DFT results

[optB88-vdW//rev-vdW-DF2] the reaction Ir(acac)3* + O* → Ir(CH3C(O)CC(CH3)O)(acac)2* + OH* on Ir(111), acac: acetylacetonate (remark: the same calculation in rev-vdW-DF2 missed its lab check; the barrier may be far too high, as the path may not begin at the reactant's lowest pose): E_TS − E_IS, with the reactants adsorbed separately as the initial state = 1.37 eV
[r2SCAN+rVV10] CH2F2 adsorbed on bare Rh(111), coverage 1.01 per nm², intact: Q_Bader(adsorbate), net = -0.04 e, adsorbate-induced work-function shift, Δφ = -0.59 eV